First-principles data

formula	case	functional	remark	result
CH3C(O)CHC(CH2)O* + O* -> CH2C(O)CHC(CH2)O* + OH* on Ru (10-15)	-	harmonic transition-state theory on optB88-vdW//rev-vdW-DF2	the same calculation in rev-vdW-DF2 missed its lab check on barriers	log10 of the forward rate constant in s⁻¹ (200 °C, per site at unit coverages) -2.3; log10 of the forward rate constant in s⁻¹ (300 °C, per site at unit coverages) 0.2; log10 of the forward rate constant in s⁻¹ (400 °C, per site at unit coverages) 1.9; log10 of the backward rate constant in s⁻¹ (300 °C, per site at unit coverages) -1.1
elementary step HCOOH* → HCO* + OH* over Rh(111) in the presence of 6.0 preadsorbed CO species per nm²	lateral cell area: 1.01 nm²	harmonic transition-state theory on optB88-vdW//rev-vdW-DF2	the same calculation in rev-vdW-DF2 missed its lab check on clean surfaces' barriers; the barrier may be too high, as the path starts above the reactants' lowest state	log10 of the forward rate constant in s⁻¹ (200 °C) 4.7; log10 of the forward rate constant in s⁻¹ (300 °C) 5.9; log10 of the forward rate constant in s⁻¹ (400 °C) 6.7; log10 of the backward rate constant in s⁻¹ (300 °C, per site at unit coverages) 8.1
BHOH(a) → BH(a) + OH(a) on the molybdenum (110) surface	-	harmonic transition-state theory on rev-vdW-DF2	this method missed its lab check on barriers	log10 of the forward rate constant in s⁻¹ (200 °C) 2.7; log10 of the forward rate constant in s⁻¹ (300 °C) 4.4; log10 of the forward rate constant in s⁻¹ (400 °C) 5.7; log10 of the backward rate constant in s⁻¹ (300 °C, per site at unit coverages) 3.8
MoO2* → MoO* + O* on the Mo/Si-terminated (110) surface of tetragonal MoSi2	-	harmonic transition-state theory on rev-vdW-DF2	this method missed its lab check on barriers	log10 of the forward rate constant in s⁻¹ (200 °C) -2.4; log10 of the forward rate constant in s⁻¹ (300 °C) 0.2; log10 of the forward rate constant in s⁻¹ (400 °C) 2.0; log10 of the backward rate constant in s⁻¹ (300 °C, per site at unit coverages) 8.4